First-principles data

compound  symmetry  functional  result  measured
BaSnS3  C2/m, monoclinic  r²SCAN  crystallographic density D_x 4.453 g/cm³; mean nearest-neighbour distance 2.643 Å; cell length a 11.84 Å; b-axis length 6.956 Å; length of lattice vector c 6.509 Å; β (conventional cell) 101.4 deg  BaSnS3 (monoclinic): density 4.14 g/cm³ (experimental)
SiH3Cl  Pmn21  HSE06+D3  crystallographic density D_x 1.308 g/cm³; mean nearest-neighbour distance 1.592 Å; cell length a 6.502 Å; b-axis length 5.675 Å; length of lattice vector c 4.580 Å; avg. 1NN shell distance (Cl site) 2.060 Å  -